Computed values

| Formula | Space group | Functional | Electrons per atom (filled shells, Pr 5d) | Band centre from the valence band top (filled shells, Pr 5d) [eV] | Electrons per atom (filled shells, Nd 5d) | Band centre from the valence band top (filled shells, Nd 5d) [eV] | Electrons per atom (filled shells, Cu 3d) | Band centre from the valence band top (filled shells, Cu 3d) [eV] |
|---|---|---|---|---|---|---|---|---|
| PrNdCu2O2S2 | P4mm | r2SCAN | 1.4 | -3.93 | 1.4 | -3.94 | 9.8 | -2.05 |